Simulation summary

| crystal | system | theory | remark | result |
|---|---|---|---|---|
| unfunctionalized TiN(100) | ordered monolayer of the phosphonic acid C6H2F5O3P (R-PO(OH)2 → RPO3H* + ½ H2, R = pentafluorophenyl) | optB88-vdW on rev-vdW-DF2 geometries | not checked against measurements; a small difference, which magnifies errors | grafting energy per additional molecule between grafting densities of 2.80 and 3.20 nm⁻² (negative = favourable) -6.2 eV; grafting energy per additional molecule between grafting densities of 3.20 and 3.74 nm⁻² (negative = favourable) -4.1 eV |
| clean α-Al$_2$O$_3$(0001) surface | ordered monolayer of the carboxylic acid C5H10O2 (R-COOH → RCOO* + H*, R = butyl, H* on a surface anion) | rev-vdW-DF2 | not checked against measurements; a small difference, which magnifies errors | grafting energy per additional molecule between grafting densities of 2.56 and 3.41 nm⁻² (negative = favourable) -2.4 eV |
| unfunctionalized MgO(100) | ordered monolayer of the amine C18H39N (R-NH2 → RNH2*, R = octadecyl) | rev-vdW-DF2 | not checked against measurements; a small difference, which magnifies errors | grafting energy per additional molecule between grafting densities of 3.25 and 3.79 nm⁻² (negative = favourable) -2.1 eV; grafting energy per additional molecule between grafting densities of 3.79 and 4.55 nm⁻² (negative = favourable) -2.3 eV |
| clean h-La$_2$O$_3$(0001) surface | ordered monolayer of the thiol C10H5F17S (R-SH → RS* + H*, R = 1H,1H,2H,2H-perfluorodecyl, H* on a surface anion) | optB88-vdW on rev-vdW-DF2 geometries | not checked against measurements; a small difference, which magnifies errors; at one density or more, includes a rearrangement of the surface | grafting energy per additional molecule between grafting densities of 2.49 and 2.99 nm⁻² (negative = favourable) -1.9 eV; grafting energy per additional molecule between grafting densities of 2.99 and 3.74 nm⁻² (negative = favourable) -3.7 eV |
| Ni(111) (clean surface) | ordered monolayer of the phosphonic acid C10H6F17O3P (R-PO(OH)2 → RPO3H* + ½ H2, R = 1H,1H,2H,2H-perfluorodecyl) | BEEF-vdW on rev-vdW-DF2 geometries | not checked against measurements; a small difference, which magnifies errors | grafting energy per additional molecule between grafting densities of 2.40 and 2.75 nm⁻² (negative = favourable) -0.2 eV; grafting energy per additional molecule between grafting densities of 2.75 and 3.21 nm⁻² (negative = favourable) -3.5 eV |
| unfunctionalized AlN(10-10) | ordered monolayer of the carboxylic acid C13H23F3O2 (R-COOH → RCOO* + H*, R = 12,12,12-trifluorododecyl, H* on a surface anion) | r2SCAN+rVV10 on rev-vdW-DF2 geometries | not checked against measurements; a small difference, which magnifies errors | grafting energy per additional molecule between grafting densities of 2.59 and 3.24 nm⁻² (negative = favourable) -6.1 eV; grafting energy per additional molecule between grafting densities of 3.24 and 4.32 nm⁻² (negative = favourable) -3.3 eV |
| unfunctionalized NiAl(110) | ordered monolayer of the alkyne C20H38 (R-C≡CH → RCC* + ½ H2, R = octadecyl) | BEEF-vdW on rev-vdW-DF2 geometries | not checked against measurements; a small difference, which magnifies errors | grafting energy per additional molecule between grafting densities of 3.46 and 4.33 nm⁻² (negative = favourable) -3.4 eV |
| bare Ru(0001) | ordered monolayer of the phosphonic acid C6H6F9O3P (R-PO(OH)2 → RPO3H* + ½ H2, R = 1H,1H,2H,2H-perfluorohexyl) | optB88-vdW on rev-vdW-DF2 geometries | not checked against measurements; a small difference, which magnifies errors | grafting energy per additional molecule between grafting densities of 2.27 and 2.65 nm⁻² (negative = favourable) -4.0 eV; grafting energy per additional molecule between grafting densities of 2.65 and 3.17 nm⁻² (negative = favourable) -4.0 eV |